Calculated properties

PBE+D3(BJ) run on tetragonal LiBeAs (lithium beryllium arsenide) (No. 129) finished: bulk modulus = 62 GPa